sapphire (Al2O3), Ca_{Al}-F_{O} pair, charge +2, spin 1, about C1 symmetry, nucleus: Al with 6 O at 1.80 to 2.13 Å, 6.47 Å from the atom with the most spin | HSE06 | ²⁷Al nuclear quadrupole coupling constant (NQCC): -6.69 MHz | quadrupolar asymmetry parameter η_Q: 0.83 | Voronoi spin population of the atom: -0.006 electrons | net s-electron spin within the atom's projector augmented-wave sphere: -0.003 electrons | site-projected net spin of p character (PAW sphere): -0.004 electrons | N_d↑ − N_d↓ in the atom's PAW sphere: -0.001 electrons
AlN, Zr_{Al}-V_{N} pair, charge +1, spin 1/2, about Cs symmetry, nucleus: Al with 3 N at 1.86 to 1.90 Å, 3.04 Å from the atom with the most spin, mean of 2 alike | PBEsol on HSE06 geometries | ²⁷Al nuclear quadrupole coupling constant (NQCC): 9.79 MHz | Voronoi spin population of the atom: 0.058 electrons